## elemental phosphorus, two-dimensional crystal
DFT-HSE06 results
electron affinity: 3.9 eV